Computed values

Task: estimate the HISS result for near-interface V_O, SiO$_{2}$ on the polar faces of GaN (0.7 Å deep in a-SiO$_{2}$ on Ga-face GaN (0001), interface 1) (remark: one site in one model; shallow levels aren't counted).
Answer: preferred charge state in the p-type limit (Fermi level at the GaN VBM) 2 e and stable charge state for the Fermi level at the GaN conduction band minimum -1 e